Calculations on chromium(III) sulfide (Cr2S3) (No. 11) with DFT (r2SCAN) yield a hole mass along an axis tilted 2° from [10−1] of 0.75 m₀, an effective hole mass parallel to b of 1.8 m₀ and a hole mass along an axis tilted 23° from [101] of 5.3 m₀. With r2SCAN+rVV10, we obtain for BeCs2GeTe4 (No. 70) a mean Bader charge on cesium atoms of 0.80 e, a mean Bader charge on beryllium atoms of 1.54 e, a mean Bader charge on germanium atoms of 0.50 e and a mean Bader charge on tellurium atoms of -0.91 e. Calculations on FeMnO6Sr2 (No. 225) with r2SCAN+U yield an ε2^inter(0.5 eV) of 16, an ε2^inter(0.75 eV) of 5.0, an ε2^inter(1 eV) of 2.4, an ε2^inter(1.25 eV) of 2.5, an ε2^inter(1.5 eV) of 1.7 and an ε2^inter(2 eV) of 1.1. Calculations on As2F12Pd (No. 2) with r2SCAN+rVV10 yield a TCW of -4.2 K. With r2SCAN+U, we obtain for F6KMoTl2 (No. 225) a mean Mo spin magnetic moment including the spin polarization it induces of 3 Bohr magnetons. Calculations on Ag5AtF4 (No. 12) with DFT (r2SCAN) yield a per-atom electron population of the occupied Ag(4d) states of 9.9, an occupied Ag 4d band center relative to the Fermi level of -2.59 eV, a per-atom electron population of the occupied At(6p) states of 5.2, an occupied At 6p band center relative to the Fermi level of -3.00 eV, a per-atom electron population of the occupied F(2p) states of 5.7 and an occupied F 2p band center relative to the Fermi level of -4.25 eV. With DFT (r2SCAN), we obtain for AuIn4Y5 (No. 123) a ⟨V_Bader⟩(Y) of 18.0 Å³, a ⟨V_Bader⟩(Au) of 30.6 Å³ and a ⟨V_Bader⟩(In) of 34.5 Å³. With r2SCAN + SOC, we obtain for BrInO3Te (No. 14) a spin-splitting energy ΔE (VB) of 0.00 meV, a spin-splitting parameter α of the valence band of 0.00 eV Å, a SOC-induced conduction-band spin splitting of 0.00 meV and a conduction-band spin-splitting coefficient α of 0.00 eV Å. Calculations on AcO4V (No. 141) with r2SCAN + SOC yield a spin-splitting energy ΔE (VB) of 0.00 meV, a spin-splitting parameter α of the valence band of 0.00 eV Å, a SOC-induced conduction-band spin splitting of 0.00 meV and a conduction-band spin-splitting coefficient α of 0.00 eV Å. Calculations on Pd4Pt4Sb (No. 139) with DFT (r2SCAN) yield a compression modulus of 213 GPa. Calculations on Ga3NbNi12 (No. 123) with DFT (r2SCAN) yield a per-atom electron population of the occupied Ga(4p) states of 2.5 and an occupied Ga 4p band center relative to the Fermi level of -4.32 eV. With DFT (r2SCAN), we obtain for Gd2O5Ti (No. 62) a m*_DOS (electrons) of 4.6 m₀, a 300 K effective density of conduction-band states NC of 2.5e+20 cm^-3, an energy distance to the next-lowest conduction band with the same spin orientation of 0.01 eV, a hole effective mass of 2.7 m₀, a density of states effective mass of holes of 5.9 m₀ and an effective DOS Nv (T = 300 K) of 3.6e+20 cm^-3. With DFT (r2SCAN), we obtain for Rh4SbSn3 (No. 6) a ⟨V_Bader⟩(Rh) of 18.8 Å³, a ⟨V_Bader⟩(Sn) of 18.2 Å³ and a ⟨V_Bader⟩(Sb) of 19.4 Å³. Calculations on InSc6Zr3 (No. 11) with DFT (r2SCAN) yield a Sc 3d partial density of states at the Fermi level per eV per Sc atom of 0.71, a Zr 4d partial density of states at the Fermi level per eV per Zr atom of 0.76, an In 5s partial density of states at the Fermi level per eV per In atom of 0.030 and an In 5p partial density of states at the Fermi level per eV per In atom of 0.23. Calculations on CaO9P3Rb (No. 188) with DFT (r2SCAN) yield a theoretical minimum vertical gap between the valence and conduction bands of 5.93 eV. Calculations on SrZr4(PO4)6 (R-3) with DFT (r2SCAN) yield a ⟨V_Bader⟩(Sr) of 19.2 Å³, a ⟨V_Bader⟩(Zr) of 10.1 Å³, a ⟨V_Bader⟩(P) of 2.7 Å³ and a ⟨V_Bader⟩(O) of 17.0 Å³. Calculations on LaPdSn4 (No. 63) with DFT (r2SCAN) yield a La 5d partial density of states at the Fermi level per eV per La atom of 0.49, a La 4f partial density of states at the Fermi level per eV per La atom of 0.16, a Pd 4d partial density of states at the Fermi level per eV per Pd atom of 0.20, a Sn 5s partial density of states at the Fermi level per eV per Sn atom of 0.073 and a Sn 5p partial density of states at the Fermi level per eV per Sn atom of 0.38. With DFT (r2SCAN), we obtain for CeCuAsH (P-3m1) a solar absorptivity of the opaque material of 56 %, a VLT (10 nm film) of 24 %, an energy width ΔE of the hyperbolic window of 0.00 eV and an average interband ε₂ between 800 and 2500 nm of 8.4. Calculations on M-fergusonite dysprosium tantalate with DFT (r2SCAN) yield a per-atom electron population of the occupied Dy(5d) states of 1.1, a barycentre of the filled part of the Dy 5d band referenced to the valence band edge Ev of -2.91 eV, a per-atom electron population of the occupied Ta(5d) states of 2.4, a barycentre of the filled part of the Ta 5d band referenced to the valence band edge Ev of -3.46 eV, a per-atom electron population of the occupied O(2p) states of 4.9 and a barycentre of the filled part of the O 2p band referenced to the valence band edge Ev of -2.16 eV. Calculations on Co2Ge2U (No. 139) with DFT (r2SCAN) yield an E_f of -0.41 eV per atom. Calculations on spinel nickel cobalt sulfide with DFT (r2SCAN) yield an ε2^inter(0.5 eV) of 51, an ε2^inter(0.75 eV) of 15, an ε2^inter(1 eV) of 6.4, an ε2^inter(1.25 eV) of 8.1, an ε2^inter(1.5 eV) of 15 and an ε2^inter(2 eV) of 20. Calculations on Ca2RuSi2 (No. 12) with DFT (r2SCAN) yield an ε2^inter(3 eV) of 9.5 and an ε2^inter(5 eV) of 6.6. Calculations on HoNi4P2 (P42/mnm) with DFT (r2SCAN) yield a reflectance at a wavelength of 450 nm of 40 %, a reflectance at a wavelength of 550 nm of 48 %, a reflectance at a wavelength of 633 nm of 53 % and a reflectance at a wavelength of 650 nm of 54 %. Calculations on Sc4PdPt2Au (R-3m) with DFT (r2SCAN) yield a reflectance at a wavelength of 450 nm of 19 %, a reflectance at a wavelength of 550 nm of 42 %, a reflectance at a wavelength of 633 nm of 60 % and a reflectance at a wavelength of 650 nm of 62 %.